β-phase Si₃N₄ (0001) surface with areal densities of 6.0 NH₂/nm² and 6.0 NH/nm², gain peak (mostly the antisymmetric Si-N stretch of NH bonded to two Si) in the infrared difference spectrum (after less before, reacting groups only, field normal to the surface, 20 cm-1 line width) of the step N-H* + SiPh(OMe)3 → N-SiPh(OMe)2* + MeOH, slab model with a cell area of 1.5 nm² by r2SCAN+rVV10 (remark: such values missed their lab check in r2SCAN+rVV10; the product may have lower forms) => harmonic vibrational frequency 991 cm⁻¹